With r²SCAN+rVV10, we obtain for amorphous Si84Mg16 oxynitride with 49% N (remark: a learned potential made the glass) a density of 2.821 g/cm³, a Young's modulus of 155 GPa, a mean coordination of the cations of 4.10, a mean bond length of 1.765 Å and a formation energy of -1.96 eV/atom.
Calculations on melt-quenched amorphous La$_{0.84}$Zr$_{0.16}$O$_{0.65}$N$_{0.62}$ with r²SCAN+rVV10 (remark: a learned potential made the glass) yield a density of 5.963 g/cm³, a Young's modulus of 74.9 GPa, a mean coordination of the cations of 5.46, a mean bond length of 2.427 Å and a formation energy of -2.53 eV/atom.
With r²SCAN+rVV10, we obtain for melt-quenched amorphous Y$_{0.51}$Si$_{0.49}$O$_{1.45}$N$_{0.2}$ (remark: a learned potential made the glass) a density of 4.076 g/cm³, a Young's modulus of 107 GPa, a mean coordination of the cations of 5.31, a mean bond length of 2.081 Å and a formation energy of -3.21 eV/atom.
With r²SCAN+rVV10, we obtain for amorphous Si58Al30La12 oxide (remark: a learned potential made the glass) a density of 2.995 g/cm³, a Young's modulus of 76.2 GPa, a mean coordination of the cations of 4.44, a mean bond length of 1.843 Å and a formation energy of -3.13 eV/atom.
With r²SCAN+rVV10, we obtain for melt-quenched amorphous ZrO$_{2}$-La$_{2}$O$_{3}$-HfO$_{2}$-TiO$_{2}$ (molar ratio 59.9:13:13.6:13.6) (remark: a learned potential made the glass) a density of 5.952 g/cm³, a Young's modulus of 116 GPa, a mean coordination of the cations of 6.50, a mean bond length of 2.212 Å and a formation energy of -3.68 eV/atom.
Calculations on amorphous Fe82B13Co5 with r²SCAN (remark: a learned potential made the glass) yield a density of 7.511 g/cm³, a mean coordination of 12.4, a mean bond length of 2.513 Å and a formation energy of 0.0684 eV/atom.
With r²SCAN, we obtain for a-Co$_{30}$Mo$_{70}$ (remark: a learned potential made the glass) a density of 9.812 g/cm³, a mean coordination of 12.7, a mean bond length of 2.762 Å and a formation energy of 0.290 eV/atom.
Calculations on a-Zr$_{67}$Ti$_{33}$ with r²SCAN (remark: a learned potential made the glass) yield a density of 5.991 g/cm³, a mean coordination of 12.2, a mean bond length of 3.106 Å and a formation energy of 0.136 eV/atom.
Calculations on a-Co$_{63}$Ni$_{21}$B$_{16}$ with r²SCAN (remark: a learned potential made the glass) yield a density of 8.500 g/cm³, a mean coordination of 12.2, a mean bond length of 2.415 Å and a formation energy of 0.0492 eV/atom.
With r²SCAN+rVV10, we obtain for melt-quenched amorphous Te$_{43}$Se$_{29}$As$_{17}$Sb$_{11}$ (remark: a learned potential made the glass) a density of 5.299 g/cm³, a Young's modulus of 18.0 GPa, a mean coordination of 2.40, a mean bond length of 2.663 Å and a formation energy of 0.0217 eV/atom.
With r²SCAN+rVV10, we obtain for amorphous Ga10Si10Te58Se22 (remark: a learned potential made the glass) a density of 4.956 g/cm³, a Young's modulus of 18.7 GPa, a mean coordination of 2.55, a mean bond length of 2.592 Å and a formation energy of -0.137 eV/atom.
With a learned potential, we obtain for melt-quenched amorphous SiO$_{2}$-MgO-Y$_{2}$O$_{3}$ (molar ratio 57:35.5:7.5) a density of 2.989 g/cm³, a number density of 76.77 atoms/nm³ and a mean coordination of the cations of 4.631.
With r²SCAN+rVV10, we obtain for amorphous Al40Si40Ca20 oxide (remark: a learned potential made the glass) a density of 2.709 g/cm³, a Young's modulus of 86.8 GPa, a mean coordination of the cations of 4.53, a mean bond length of 1.905 Å and a formation energy of -3.16 eV/atom.
With r²SCAN+rVV10, we obtain for amorphous Hf52Ti27Sr21 oxide (remark: a learned potential made the glass) a density of 6.906 g/cm³, a Young's modulus of 119 GPa, a mean coordination of the cations of 6.32, a mean bond length of 2.190 Å and a formation energy of -3.58 eV/atom.
With r²SCAN+rVV10, we obtain for melt-quenched amorphous Sb$_{10}$Se$_{90}$ (remark: a learned potential made the glass) a density of 4.442 g/cm³, a Young's modulus of 13.3 GPa, a mean coordination of 2.14, a mean bond length of 2.446 Å and a formation energy of 0.0393 eV/atom.
Calculations on amorphous Hf68Ti32 oxide with r²SCAN+rVV10 (remark: a learned potential made the glass) yield a density of 7.771 g/cm³, a Young's modulus of 140 GPa, a mean coordination of the cations of 6.18, a mean bond length of 2.061 Å and a formation energy of -3.59 eV/atom.
Calculations on a-Al₂₇.₅Zr₁₁.₄Hf₃.₄O₃₁.₈N₂₆ with r²SCAN+rVV10 (remark: a learned potential made the glass) yield a density of 4.506 g/cm³, a Young's modulus of 168 GPa, a mean coordination of the cations of 4.71, a mean bond length of 1.973 Å and a formation energy of -2.46 eV/atom.
With r²SCAN+rVV10, we obtain for melt-quenched amorphous TiO$_{2}$-HfO$_{2}$-Nb$_{2}$O$_{5}$ (molar ratio 65.2:27.8:7) (remark: a learned potential made the glass) a density of 5.509 g/cm³, a Young's modulus of 122 GPa, a mean coordination of the cations of 5.86, a mean bond length of 1.993 Å and a formation energy of -3.34 eV/atom.
With r²SCAN+rVV10, we obtain for melt-quenched amorphous Se$_{44}$Ge$_{26}$As$_{17}$Sb$_{13}$ (remark: a learned potential made the glass) a density of 4.799 g/cm³, a Young's modulus of 24.6 GPa, a mean coordination of 2.84, a mean bond length of 2.498 Å and a formation energy of -0.0957 eV/atom.
With r²SCAN+rVV10, we obtain for melt-quenched amorphous Te$_{49}$Ge$_{35}$Si$_{16}$ (remark: a learned potential made the glass) a density of 5.037 g/cm³, a Young's modulus of 29.4 GPa, a mean coordination of 3.04, a mean bond length of 2.617 Å and a formation energy of 0.0798 eV/atom.
With r²SCAN+rVV10, we obtain for melt-quenched amorphous B$_{2}$O$_{3}$-SiO$_{2}$-MgO (molar ratio 46:29.2:24.8) (remark: a learned potential made the glass) a density of 2.164 g/cm³, a Young's modulus of 46.0 GPa, a mean coordination of the cations of 3.58, a mean bond length of 1.580 Å and a formation energy of -2.68 eV/atom.
Calculations on melt-quenched amorphous Te$_{50}$As$_{31}$Se$_{19}$ with r²SCAN+rVV10 (remark: a learned potential made the glass) yield a density of 5.207 g/cm³, a Young's modulus of 18.3 GPa, a mean coordination of 2.41, a mean bond length of 2.623 Å and a formation energy of 0.0766 eV/atom.
Calculations on melt-quenched amorphous In$_{2}$O$_{3}$-SnO$_{2}$-ZnO-ZrO$_{2}$ (molar ratio 19:33.3:23.8:23.8) with r²SCAN+rVV10 (remark: a learned potential made the glass) yield a density of 6.308 g/cm³, a Young's modulus of 119 GPa, a mean coordination of the cations of 5.69, a mean bond length of 2.108 Å and a formation energy of -2.15 eV/atom.
Calculations on melt-quenched amorphous Zr$_{0.73}$Y$_{0.27}$O$_{1.65}$N$_{0.14}$ with r²SCAN+rVV10 (remark: a learned potential made the glass) yield a density of 5.263 g/cm³, a Young's modulus of 124 GPa, a mean coordination of the cations of 6.25, a mean bond length of 2.178 Å and a formation energy of -3.52 eV/atom.
Calculations on amorphous Zr50Si26La24 oxide with r²SCAN+rVV10 (remark: a learned potential made the glass) yield a density of 4.848 g/cm³, a Young's modulus of 90.8 GPa, a mean coordination of the cations of 5.85, a mean bond length of 2.141 Å and a formation energy of -3.51 eV/atom.
Calculations on melt-quenched amorphous Al$_{2}$O$_{3}$-doped ZrO$_{2}$ (3.6 mol% Al$_{2}$O$_{3}$) with r²SCAN+rVV10 (remark: a learned potential made the glass) yield a density of 5.416 g/cm³, a Young's modulus of 144 GPa, a mean coordination of the cations of 6.48, a mean bond length of 2.117 Å and a formation energy of -3.64 eV/atom.
Calculations on amorphous Al57Y33Zr10 oxynitride with 40% N with r²SCAN+rVV10 (remark: a learned potential made the glass) yield a density of 4.133 g/cm³, a Young's modulus of 138 GPa, a mean coordination of the cations of 4.86, a mean bond length of 2.078 Å and a formation energy of -2.64 eV/atom.
With r²SCAN, we obtain for a-Co$_{68}$Nb$_{18}$Fe$_{14}$ (remark: a learned potential made the glass) a density of 8.729 g/cm³, a mean coordination of 12.6, a mean bond length of 2.605 Å and a formation energy of 0.0637 eV/atom.
Calculations on melt-quenched amorphous Se$_{63}$Sb$_{31}$Ge$_{6}$ with r²SCAN+rVV10 (remark: a learned potential made the glass) yield a density of 5.007 g/cm³, a Young's modulus of 18.2 GPa, a mean coordination of 2.57, a mean bond length of 2.586 Å and a formation energy of -0.180 eV/atom.
Calculations on melt-quenched amorphous Ta$_{2}$O$_{5}$-TiO$_{2}$-SrO (molar ratio 37.9:44.1:17.9) with r²SCAN+rVV10 (remark: a learned potential made the glass) yield a density of 6.424 g/cm³, a Young's modulus of 94.3 GPa, a mean coordination of the cations of 6.03, a mean bond length of 2.077 Å and a formation energy of -3.17 eV/atom.
Calculations on melt-quenched amorphous ZnO-In$_{2}$O$_{3}$-Al$_{2}$O$_{3}$ (molar ratio 79.5:15.1:5.4) with r²SCAN+rVV10 (remark: a learned potential made the glass) yield a density of 5.731 g/cm³, a Young's modulus of 98.2 GPa, a mean coordination of the cations of 4.50, a mean bond length of 2.017 Å and a formation energy of -1.77 eV/atom.
With r²SCAN+rVV10, we obtain for melt-quenched amorphous SnO$_{2}$-ZnO-MgO (molar ratio 57:27:16) (remark: a learned potential made the glass) a density of 5.934 g/cm³, a Young's modulus of 118 GPa, a mean coordination of the cations of 5.34, a mean bond length of 2.050 Å and a formation energy of -1.87 eV/atom.